According to r2SCAN, Au2ZnGa8 in C2/m has a field gradient Vzz (Zn) of -4.06 ×10²¹ V/m², a field gradient's asymmetry (Zn) of 0.45, a quadrupole coupling size (Zn) of 12.0 MHz and a highest NQR line (Zn) of 3.47 MHz.
According to r2SCAN, Ra2CuScO4 in P4/mmm has a field gradient Vzz (Sc) of 4.87 ×10²¹ V/m², a field gradient's asymmetry (Sc) of 0.00, a quadrupole coupling size (Sc) of 25.9 MHz and a highest NQR line (Sc) of 5.55 MHz.